DFT results

Compound & Space group & System & Functional & Maximum host-atom displacement [angstrom] \\
\hline
monoclinic Al$_4$MgO$_7$ & C2/c & neutral native Mg interstitial, cell size N$_{atoms}$ = 48 & HSE06 & 0.678 \\
cubic CuSc$_5$S$_8$ & F$\bar{4}$3m & neutral interstitial He atom, cell size N$_{atoms}$ = 28 & r2SCAN & 0.096 \\
tetragonal Ru$_2$BaBP & I4mm & neutral interstitial O atom, cell size N$_{atoms}$ = 25 & r2SCAN & 0.168 \\
tetragonal LiRbTe & P4/nmm & neutral interstitial H atom, cell size N$_{atoms}$ = 48 & HSE06 & 0.015 \\
rhombohedral TaZr$_3$S$_8$ & R$\bar{3}$m & neutral native S interstitial, cell size N$_{atoms}$ = 24 & r²SCAN+D3(BJ) & 0.824 \\
trigonal Ga$_2$Sc$_4$CN & P$\bar{3}$m1 & neutral interstitial H atom, cell size N$_{atoms}$ = 32 & r2SCAN & 0.620 \\
rhombohedral Pd$_3$SbO$_8$ & R$\bar{3}$m & neutral interstitial H atom, cell size N$_{atoms}$ = 24 & r2SCAN & 0.552 \\
BeHgZn2Te4 & I-4, #82 & neutral interstitial Cu (Cu_i), supercell of 32 atoms & r2SCAN & 0.557 \\
tetragonal Sc$_4$GeSe$_3$ & I4/mmm & neutral native Sc interstitial, cell size N$_{atoms}$ = 32 & r2SCAN & 1.047 \\
monoclinic In$_8$Mg$_4$Ba & C2/m & neutral interstitial H atom, cell size N$_{atoms}$ = 26 & r2SCAN & 0.158 \\
SrCu2GeS4 & P3221 & neutral H interstitial, 24-atom cell & r2SCAN & 1.018 \\
tetragonal In$_8$NiMg$_2$ & P4/mmm & neutral interstitial B atom, cell size N$_{atoms}$ = 33 & r2SCAN & 0.310 \\
orthorhombic Al$_3$Co & Cmcm & neutral interstitial B atom, cell size N$_{atoms}$ = 24 & r2SCAN & 0.291 \\
orthorhombic MoO$_3$ & Pnna & neutral interstitial F atom, cell size N$_{atoms}$ = 32 & PBEsol & 0.474 \\
NiAuCu2Zn4 & R-3m & neutral Zn vacancy (next to 3 Au, 4 Cu, 1 Ni and 6 Zn), 32-atom cell & r2SCAN & 0.172 \\
Cd3AsI3 & Pm & neutral He interstitial, 28-atom cell & r2SCAN & 0.071 \\
orthorhombic PtCa$_2$O$_4$ & Cmmm & neutral O vacancy (5-fold site), cell size N$_{atoms}$ = 28 & r2SCAN & 0.324 \\
trigonal VNaCs$_2$I$_6$ & P$\bar{3}$m1 & neutral interstitial Ar atom, cell size N$_{atoms}$ = 30 & r2SCAN & 0.337 \\
tetragonal RhYBC & P4/nmm & neutral native Rh interstitial, cell size N$_{atoms}$ = 32 & r2SCAN & 0.347 \\
tetragonal NiRb$_2$F$_5$ & P4/mmm & neutral native F interstitial, cell size N$_{atoms}$ = 32 & r2SCAN & 0.224 \\
orthorhombic CdBaS$_2$ & Pnma & neutral S vacancy (6-fold site), cell size N$_{atoms}$ = 32 & PBEsol & 0.589 \\
orthorhombic HgBa$_2$S$_3$ & Pnma & neutral S vacancy (site 3 of 3), cell size N$_{atoms}$ = 48 & HSE06 & 0.914 \\
tetragonal GaCaBa & P4/nmm & neutral interstitial O atom, cell size N$_{atoms}$ = 24 & r2SCAN & 0.179 \\
triclinic FeZnPO$_5$ & P$\bar{1}$ & neutral O vacancy (site 4 of 5), cell size N$_{atoms}$ = 32 & r2SCAN & 0.737 \\
orthorhombic Sc$_3$SiS$_2$ & Immm & neutral native S interstitial, cell size N$_{atoms}$ = 30 & r2SCAN & 0.291 \\
triclinic Sn$_2$Ge$_2$Si$_3$ & P1 & neutral Si vacancy (site 5 of 6), cell size N$_{atoms}$ = 28 & PBEsol & 1.739 \\
monoclinic MnLi$_2$TeO$_6$ & C2 & neutral interstitial H atom, cell size N$_{atoms}$ = 30 & r2SCAN & 0.364 \\
monoclinic ordered PbS$_{0.5}$Se$_{0.25}$Te$_{0.25}$ & C2 & neutral native Pb interstitial, cell size N$_{atoms}$ = 32 & r2SCAN & 1.554 \\
tetragonal Bi$_2$CuPd$_9$ & P4/mmm & neutral interstitial He atom, cell size N$_{atoms}$ = 24 & r2SCAN & 0.551 \\
Pd2SnSe3 & P-3 & neutral Ne interstitial, 36-atom cell & r2SCAN & 0.145 \\
tetragonal SnSi$_2$As$_4$ & P$\bar{4}$2m & neutral native Si interstitial, cell size N$_{atoms}$ = 28 & r2SCAN & 1.806 \\
trigonal ordered Sr$_{0.5}$Ca$_{0.5}$ZnSi & P$\bar{3}$m1 & neutral native Si interstitial, cell size N$_{atoms}$ = 24 & r2SCAN & 1.292 \\